With ωB97M-V//r²SCAN+rVV10, we obtain for HF on mono-Cl-terminated Si(100)-(2×1), both dimer atoms carrying one Cl each (0.85 intact molecules per nm²) (remark: not checked against measurements) an adsorption energy (negative if bound) of -0.30 eV.
Calculations on Gd-doped polar orthorhombic ZrO2 (Pca2₁) with Gd on 6.25% of cation sites and charge-compensating vacancies on 1.56% of O sites (epitaxially strained to the (001) plane of the polar phase at 0% biaxial strain, in its own lowest-energy orientation, single Zr30Gd2O63 SQS) with PBEsol (remark: not checked against measurements) yield a shortest edge of the pseudocubic cell of 5.077 Å, a middle edge of the pseudocubic cell of 5.112 Å and a longest edge of the pseudocubic cell of 5.262 Å.
With r²SCAN+rVV10, we obtain for a single Mn adatom on Ru(0001), with a full layer of H in fcc hollows (remark: this method missed its lab check on metal adatoms) an adsorption energy from the free atom (negative if bound) of -2.620 eV.
With PBEsol, we obtain for randomly placed interstitial O atoms in NiAl (Pm-3m) (6.1 per 100 lattice sites) (remark: not fully relaxed) a shortest distance from O to the nearest O of 2.50 Å, a shortest distance from O to the nearest Al of 1.76 Å, a shortest distance from O to the nearest Ni of 1.86 Å, a shortest distance from Al to the nearest Al of 2.65 Å, a shortest distance from Al to the nearest Ni of 2.24 Å and a shortest distance from Ni to the nearest Ni of 2.37 Å.
Calculations on a surface Ru atom (bonded to 6 Al and 4 Ru, and to Br of the adsorbate; 0.1 Å above the adsorbate-free surface's top heavy atom; one of 2 alike) beside adsorbed atomic Br on bare RuAl(110) (coverage 1.00 per nm²) with RPBE ΔSCF on r²SCAN+rVV10 geometries (remark: its lab check passed, but had no case like this) yield a core-level Ru 3d5/2 binding-energy shift (relative to the substrate's own line) of 0.05 eV.
Calculations on the point defect Cr_i in cubic AsB (neutral defects at 1e20 cm⁻³) with r²SCAN + T-matrix and Boltzmann transport (remark: this method missed its lab check) yield a lattice thermal conductivity at 200 K of 170 W/(m K), a lattice thermal conductivity at 400 K of 93.9 W/(m K) and a lattice thermal conductivity at 600 K of 72.2 W/(m K).
Calculations on an O atom (bonded to 1 In, 1 Ga and 1 Zn; 2.85 Å from the defect) at an O vacancy holding one H (charge -1; as H on metal; the missing O was bonded to 2 In and 2 Zn; nearest metals Zn at 2.1 Å, In at 2.2 Å, In at 2.3 Å, Zn at 2.3 Å and Ga at 3.4 Å) in amorphous InGaZnO4 of low density (5.24 g/cm³) with LAK on r²SCAN geometries (remark: such values missed their lab check; a learned potential made the glass; it may ionize in a larger cell; metals trap two of the electrons, and in HSE06 such forms are almost never as stable as charge +1) yield a quadrupole coupling C_Q of ¹⁷O of 5.14 MHz.
Calculations on solid Zr(C7H7)2Cl2 (C7H7 has SMILES C=Cc1cc[cH-]c1) (molecular crystal, space group C2/c, 2 formula units per primitive cell) with r²SCAN+rVV10//rev-vdW-DF2 (remark: the same calculation in rev-vdW-DF2 missed its lab check on differences between like compounds) yield a static sublimation energy (no vibrations) of 137.1 kJ/mol and a sublimation enthalpy at 298 K of 132.4 kJ/mol.
With CCSD(T)//ωB97X-D3(BJ), we obtain for the gas-phase dissociative ionization e⁻ + PO2F → PO2 + F⁺ + 2 e⁻ (remark: not checked against measurements) a thermochemical threshold energy at 0 K of 22.47 eV.
Calculations on nitrogen incorporated in place of oxygen in the amorphous Ga2O3 network (charge +1, as N bonded to an O, with O bonded to Ga at 2.05 Å, Ga at 2.22 Å, and N bonded to Ga at 1.89 Å, Ga at 1.96 Å, Ga at 1.96 Å) with r²SCAN (remark: a learned potential made the glass) yield a O-N bond length of 1.490 Å, a highest harmonic wavenumber of the defect's atoms, with the host held of 857 cm-1, a Bader charge of that O of -0.85 e and a Bader charge of that N of -0.97 e.
Calculations on the technetium–tin neutral-atom pair in isolation (lowest-energy state found, classical scattering from the repulsive branch, as a function of c.m. collision energy) with scalar-relativistic CCSD(T) (remark: not checked against measurements; less sure, as one determinant describes the pair poorly) yield a momentum-transfer cross section (at 100 eV) of 5.33 Å².
With BEEF-vdW on rescaled rev-vdW-DF2 geometries, we obtain for substitutional Cu at a site 2.3 Å below the Pt(111) surface (remark: the same calculation in rev-vdW-DF2 missed its lab check on pure metals) a substitution energy (Cu taken from solid Cu, Pt returned to solid Pt) of -0.56 eV and a segregation energy (from the like site 4.6 Å deep, negative if this site is favored) of -0.07 eV.
With rev-vdW-DF2, we obtain for Si-terminated hexagonal MoSi2(10-11) with an adsorbed layer of OH (supercell area of 1.07 nm²) (remark: not checked against measurements; the surface itself rearranges) a mean formation energy per adsorbate (3.7 per nm², against H2O(g) and H2(g)) of -1.12 eV, a mean formation energy per adsorbate (7.5 per nm², against H2O(g) and H2(g)) of -1.05 eV, a mean formation energy per adsorbate (11.2 per nm², against H2O(g) and H2(g)) of -1.06 eV, a mean formation energy per adsorbate (13.1 per nm², against H2O(g) and H2(g)) of -1.04 eV and a mean formation energy per adsorbate (15.0 per nm², against H2O(g) and H2(g)) of -1.00 eV.
Calculations on Hf(NO3)4 adsorbed on amorphous SiO2 film surface with an areal OH density of 4.1/nm² (surface cell area 1.45 nm²) with transition-state theory on optB88-vdW//r²SCAN+rVV10 (remark: not checked against measurements; one patch of a glass that a learned potential made; the slab has a lower form) yield a Arrhenius activation energy of molecular desorption (250 °C) of 1.60 eV, a log10 of the rate constant of molecular desorption in s⁻¹ (150 °C) of 1.6, a log10 of the rate constant of molecular desorption in s⁻¹ (250 °C) of 5.3, a log10 of the rate constant of molecular desorption in s⁻¹ (350 °C) of 7.7 and a log10 of the rate constant of molecular desorption in s⁻¹ (450 °C) of 9.5.
With ωB97M-V//ωB97X-D3(BJ), we obtain for the electron-induced heterolytic cleavage SnHCl → SnCl⁺ + H⁻ in the gas phase (remark: not checked against measurements) a thermochemical threshold energy at 0 K of 8.90 eV.
Calculations on C on Si's site near the interface of SiO2 on the polar faces of 4H-SiC (1.4 Å into the 4H-SiC from interface 2, the C face, (000-1), of 4H-SiC against SiO2, at a site bonded to 4 C) with HSE06 (remark: one site in one model; includes a wider rearrangement of the stack; this method missed its lab check) yield an effective correlation energy U (charge +1) of -1.19 eV and an effective correlation energy U (charge -1) of -0.31 eV.
With LC-ωPBE-D3(BJ)/SMD//B3LYP-D4, we obtain for the aqueous oxidation of the Si-Ge bond of SiH2(GeH3)-GeH3 (a cluster model of SiGe) by H2O2 with H3O⁺ (3 further explicit waters, etchant at 1 mol/L, its parts already together, one-step oxidation) (remark: this method missed its lab check; the change with temperature is unreliable; ωB97M-V's barriers for Ge and SiGe are far above those from measured etch rates) a log10 of the Eyring rate per bond in s⁻¹ (80 °C, 1 mol/L of preassociated etchant) of -10.6.
Calculations on GeH4 on p(2×1)-O/Mo(110), 0.5 ML O in threefold hollows (0.89 intact molecules per nm²) with rev-vdW-DF2 (remark: at best metastable, as a reacted form is lower in r2SCAN+rVV10) yield a shortest bond from adsorbate H to surface Mo of 1.99 Å.
Calculations on the Ge wet-etch step modeled by Ge-Ge cleavage of the GeH2(GeH3)-GeH3 cluster with HCl in water (reactants plus 3 explicit H2O, preformed etchant complex conc. 1 M, direct non-adduct route) with B3LYP-D4/C-PCM (remark: this method missed its lab check; ωB97M-V's barriers for Ge and SiGe are far above those from measured etch rates) yield a Gibbs energy rise at 25 °C (between the two points that set ωB97M-V's barrier) of 148.3 kJ/mol.
With rev-vdW-DF2, we obtain for CFCOH/Cu(111) a zero-point energy change on adsorption of 0.05 eV, a net Bader charge on the adsorbate of -0.76 e, a work function change on adsorption (one adsorbate per 0.9 nm²) of -0.13 eV and a highest harmonic wavenumber of the adsorbate of 3493 cm-1.
Calculations on Si-C cleavage by HF2⁻(aq) in Si(CH2SiH3)2F-CH2SiH3 (cluster model for SiC or SiCO) (adduct-free direct pathway, 1 M etchant, 3 added explicit waters) with ωB97M-V/SMD//B3LYP-D4 (remark: this method missed its lab check) yield a Gibbs energy of the reactant complex relative to the separated reactants (25 °C) of 26.6 kJ/mol, a Gibbs energy of the transition state relative to the separated reactants (Si-F forms, Si-C breaks and H transfer, 25 °C) of 153.7 kJ/mol and a Gibbs energy of the product complex relative to the separated reactants (25 °C) of -73.2 kJ/mol.
Calculations on an O atom (neighbours Ga at 1.84 Å (which has 4 O), Zn at 1.90 Å (3 O), Zn at 2.13 Å (4 O), In at 2.37 Å (6 O); 3.01 Å from the defect) at an O vacancy (charge +2; the missing O was bonded to 1 In, 1 Ga and 1 Zn; nearest metals Zn at 2.4 Å, In at 2.9 Å, Ga at 3.2 Å, Ga at 3.3 Å and Ga at 3.4 Å) in amorphous multicomponent oxide with In, Ga and Zn cations in a mole ratio of 1:3:2 with LAK ΔSCF on r²SCAN geometries (remark: not checked against measurements; a learned potential made the glass; without the cell's charged background, about 0.2 eV higher per unit of positive charge) yield a core-level O 1s binding-energy shift (relative to its element's mean in the defect-free film) of 0.77 eV.
Calculations on the aqueous cleavage of the Si-Br bond of Si(SiH3)3-Br (a cluster model of silicon after a halogen's etch) by water (helped by H3PO4) (3 further explicit waters, etchant at 1 mol/L, associative path) with B3LYP-D4/C-PCM (remark: this method missed its lab check; rough, as its top isn't a saddle) yield a Gibbs energy rise at 25 °C (between the two points that set ωB97M-V's barrier) of 51.4 kJ/mol.
Calculations on a vacancy of Hf in HfSiO4 (I41/amd) (charge +2, spin 1, about C2 symmetry, nucleus: Si with 4 O at 1.57 to 1.72 Å, 3.37 Å from the atom with the most spin, mean of 2 alike) with HSE06 (remark: the state is in doubt; the isotropic part lacks core polarization) yield an isotropic ²⁹Si hyperfine coupling a of 0.35 MHz and an axial ²⁹Si hyperfine coupling b (A∥ = a + 2b) of -0.21 MHz.
With transition-state theory on ωB97M-V//PBE0-D3(BJ), we obtain for the gas-phase reaction SnCl3(NHMe) → SnHCl3 + HN=CH2 (remark: not checked against measurements) a log10 of the high-pressure rate constant in s⁻¹ (200 °C) of -15.8, a log10 of the high-pressure rate constant in s⁻¹ (300 °C) of -10.8 and a log10 of the high-pressure rate constant in s⁻¹ (400 °C) of -7.2.
With ωB97M-V//ωB97X-D3(BJ), we obtain for gaseous MoCl5(OMe2)⁺ (cation of: pentachloro(dimethyl ether)molybdenum) a ground-state spin multiplicity of 1.
With r²SCAN-D4//ωB97X-D3(BJ), we obtain for gaseous Ge(OEt)4 (name: tetraethoxygermane) (remark: not checked against measurements) a vertical ionization energy of 8.91 eV and an adiabatic ionization energy of 8.76 eV.
Calculations on diffusion of subsurface H toward the Rh(110) surface (H coverage 1.6 nm⁻², lowest-energy subsurface site (depth ≤ 2.15 Å) → lowest-energy adsorption site) with RPBE on rescaled rev-vdW-DF2 geometries yield an overall barrier (without zero-point energy) of 0.04 eV.
With B2GP-PLYP-D3(BJ)//ωB97X-D3(BJ), we obtain for the gas-phase dissociative ionization e⁻ + Al(iPr) → Al + iPr⁺ + 2 e⁻ (remark: not checked against measurements) a thermochemical threshold energy at 0 K of 9.85 eV.
Calculations on the recoil ejection of Cl from the surface of Cl/TiN(100) at a coverage of 1.4 atoms/nm² on the initially bare surface (outward normal impulse on an outermost chlorine atom bound to 1 surface titanium atom, recoil energy 4.477 eV, one trajectory in a 0.71 nm² simulation cell at 0 K) with r²SCAN molecular dynamics (remark: the fragment may still share charge with the slab where its flight was stopped) yield a rise of the Cl (at 10.5 fs) of 0.50 Å, a rise of the Cl (at 22.88 fs) of 1.04 Å, a rise of the Cl (at 37.06 fs) of 1.57 Å, a rise of the Cl (at 50.33 fs) of 2.02 Å and a rise of the Cl (at 67.17 fs) of 2.54 Å.
Calculations on the removal of one surface atom as GeBr2(g) on HBr/Ge(100) at a coverage of 1.6 HBr per nm², starting from the clean p(2×2) buckled-dimer surface (1.28 nm² supercell) with rev-vdW-DF2//r²SCAN+rVV10 (remark: not checked against measurements; an upper bound) yield a removal energy (at the easiest site found, with any ligands taken from the surface) of 3.10 eV.
Calculations on the point defect C_Si in beta-N4Si3 (q = -2) with r²SCAN yield a Bader charge of N (mean over 3 atoms 1.5 Å from the defect's centre) of -1.90 e, a Bader charge of Si (one atom 1.9 Å from the defect's centre) of 3.06 e, a Bader charge of Si (one atom 2.5 Å from the defect's centre) of 3.07 e, a Bader charge of Si (one atom 2.6 Å from the defect's centre) of 3.07 e, a Bader charge of N (mean over 2 atoms 2.7 Å from the defect's centre) of -2.31 e and a Bader charge of N (one atom 2.8 Å from the defect's centre) of -2.22 e.